Calculated properties

A v(As)-Sn(Ga) pair in GaAs (charge +1, spin 1/2, about Cs symmetry, nucleus: As with 4 Ga at 2.44 to 2.50 Å, 2.5 Å from the atom with the most spin) was studied in r2SCAN on HSE06 geometries (remark: this charge is never the stable one; the isotropic part lacks core polarization; in a test radical the isotropic part was over 25% off the all-electron value), where its ⁷⁵As isotropic hyperfine coupling constant a_iso equals 124 MHz and its axial hyperfine interaction parameter b for ⁷⁵As (where A∥ = a + 2b) equals 14.1 MHz.